According to RPBE, CaMgGe2Si2 (R3m) has a DOS within ~0.4 eV of EF of 0.206 states/eV per atom. According to LDA, Ca3AuN (Pm-3m) has a DOS within ~0.4 eV of EF of 0.514 states/eV per atom. At the GGA-PBEsol level, a Zn atom occupying a Ga lattice site in Ti5Ga3 (P6_3/mcm) (16.7% Zn substitution) shows a DOS within ~0.4 eV of EF of 1.067 states/eV per atom. According to PBE+D3(BJ), SnPtSe4 (P-3m1) has a DOS within ~0.4 eV of EF of 0.211 states/eV per atom. According to RPBE, pyrite-type PdS2 has a DOS within ~0.4 eV of EF of 0.585 states/eV per atom. According to PBE+rVV10L, a Cl atom occupying an O lattice site in CsOs2O6 (I4_1/amd) (sublattice concentration 1/24) has a DOS within ~0.4 eV of EF of 0.542 states/eV per atom. According to GGA-PBEsol, gray As (R-3m) has a DOS within ~0.4 eV of EF of 0.144 states/eV per atom. At the GGA-PBE level, CoAuSe4 (P21/c) shows a DOS within ~0.4 eV of EF of 0.529 states/eV per atom. According to LDA, HfTa2C3 (Immm) has a DOS within ~0.4 eV of EF of 0.268 states/eV per atom. At the GGA-PBEsol level, CsKBi2O6 (Fm-3m) shows a DOS within ~0.4 eV of EF of 0.375 states/eV per atom, a Hill shear modulus of 69.30 GPa, a Young's modulus E in the Hill approximation of 167.9 GPa, a highest Γ-point phonon frequency of the simulation cell of 567.2 cm^-1, a ν (Hill average) of 0.212 and a longitudinal sound velocity vl (polycrystalline) of 5.100 km/s. According to r²SCAN, a Sb atom occupying a Mo lattice site in NbMoCN (P3m1) (11.1% Sb substitution) has a DOS within ~0.4 eV of EF of 0.377 states/eV per atom. At the TPSS level, Si8CGe7 (Amm2) shows a DOS within ~0.4 eV of EF of 0.070 states/eV per atom.